First-principles data

Task: estimate the r2SCAN-D4//PBE0-D3(BJ) result for the gas-phase reaction HfCp2(OiPr)2 → HfCp2H(OiPr) + Me2CO (remark: not checked against measurements).
Answer: one-step enthalpy of the transition state relative to the reactants at 298 K 202.6 kJ mol⁻¹

Task: estimate the PBE0-D3(BJ) result for the gas-phase reaction Rh(EtCp)(chd) → Rh(cyclo[CH2CHCHCHCHCH]) + EtCpH (EtCpH: 1-ethylcyclopentadiene, chd: 1,3-cyclohexadiene) (remark: the same calculation in ωB97M-V missed its lab check on main-group barriers; the saddle lies below the separated products).
Answer: Eyring activation enthalpy at 298 K (single step) 280.8 kJ mol⁻¹ and activation entropy of an individual reaction step at 298 K and 1 bar 0 J/(mol K)

Task: estimate the PW6B95-D3(BJ)//ωB97X-D3(BJ) result for the gas-phase reaction MoOCl4 + SiH(OSiH3)3 → MoH(OSi(OSiH3)3)Cl4 (second reactant: a molecular model of a hydride; surface modeled: silica) (remark: not checked against measurements).
Answer: activation enthalpy at 298 K relative to the separated reactants on the singlet surface 77.2 kJ mol⁻¹

Task: estimate the ωB97M-V//ωB97X-D3(BJ) result for the gas-phase reaction HfI4 + cyclo[NHSiH2NHSiH2] → Hf(NHSiH2NHSiH2I)I3 (second reactant: a molecular model of a silazane ring of two Si; surface modeled: silicon nitride) (remark: not checked against measurements; a structure keeps a stray imaginary mode).
Answer: activation enthalpy at 298 K relative to the separated reactants on the singlet surface -16.3 kJ mol⁻¹